Bromine replacing tellurium in BiSbTe₃ (P2/m) (ordered alloy, 1e site, 2 Sb + 4 Bi neighbours at a mean 3.23 Å) was studied in DD-RSH-CAM (remark: a further charge may be stable; this method missed its lab check), where its highest stable charge equals 1 e and its lowest stable charge equals 0.00 e.
Within DD-RSH-CAM, the gold interstitial in zinc-blende ZnSe (F4̄3m) (remark: a lower state may be missing; a further charge may be stable; this method missed its lab check) is found to have a highest stable charge of 1 e and a lowest stable charge of -1 e.
Within DD-RSH-CAM, sodium replacing hafnium in 1T-hafnium disulphide (remark: a further charge may be stable) is found to have a highest stable charge of 1 e and a lowest stable charge of -3 e.
Within DFT-HSE06, Ru on Al's site in GaAl3P4 (P-43m) (an ordered alloy) is found to have a highest stable charge of 1 e.
Within DFT-HSE06, tin replacing zinc in ordered Mg₀.₅Zn₀.₅O (Pmc2₁) (alloy with ordered site occupancies) (remark: a further charge may be stable) is found to have a highest stable charge of 2 e and a lowest stable charge of 0.00 e.
Rhenium replacing zinc in inverse spinel zinc orthostannate (P4₁22) (Wyckoff 4a site, 6-fold coordinated by O, mean neighbour distance 2.13 Å) was studied in r2SCAN with HSE06 band edges (remark: a further charge may be stable), where its highest stable charge equals 4 e and its lowest stable charge equals 1 e.
Within DFT-HSE06, the silver interstitial in ordered Ga₀.₇₅Al₀.₂₅P (P4̄3m) (alloy with ordered site occupancies) (remark: a lower state may be missing; this method missed its lab check) is found to have a highest stable charge of 1 e and a lowest stable charge of -1 e.
Within r2SCAN+rVV10 with HSE06 band edges, bismuth replacing zinc in ordered Mg₀.₅Zn₀.₅Se (P4̄m2) (alloy with ordered site occupancies) (remark: a further charge may be stable) is found to have a highest stable charge of 1 e and a lowest stable charge of -1 e.
Within DD-RSH-CAM, rhodium replacing indium in ordered In₀.₇₅Al₀.₂₅As (P4̄3m) (alloy with ordered site occupancies) (remark: a charge may not be stable) is found to have a highest stable charge of 2 e.
Within DFT-HSE06, silver replacing aluminum in ordered AlSb₀.₇₅As₀.₂₅ (P4̄3m) (alloy with ordered site occupancies) is found to have a highest stable charge of 0.00 e and a lowest stable charge of -2 e.
Tungsten replacing zirconium in zircon (ZrSiO₄) was studied in r2SCAN with HSE06 band edges, where its highest stable charge equals 2 e.
Ruthenium replacing lanthanum in rhombohedral perovskite LAO was studied in r2SCAN with HSE06 band edges (remark: a further charge may be stable), where its highest stable charge equals 3 e.
Lithium replacing gallium in ordered Ga₀.₈₇₅Al₀.₁₂₅As (F4̄3m) (ordered-alloy host, Wyckoff position 24g, coordinated by 4 As atoms (mean bond length 2.46 Å)) was studied in r2SCAN with HSE06 band edges (remark: a further charge may be stable), where its highest stable charge equals 0.00 e and its lowest stable charge equals -2 e.
Within DD-RSH-CAM, the chlorine interstitial in ordered ZnSe₀.₂₅S₀.₇₅ (P4̄3m) (alloy with ordered site occupancies) (remark: a lower state may be missing; the guest may have taken a host atom's site; a further charge may be stable; this method missed its lab check) is found to have a highest stable charge of 1 e.
Within DD-RSH-CAM, silver replacing arsenic in arsenic selenide (C2/m) (Wyckoff position 4i, 6-fold coordinated by Se, average bond length 2.68 Å) (remark: a further charge may be stable; this method missed its lab check) is found to have a highest stable charge of 0.00 e.
Platinum replacing boron in c-boron phosphide was studied in DFT-HSE06, where its highest stable charge equals 1 e and its lowest stable charge equals -1 e.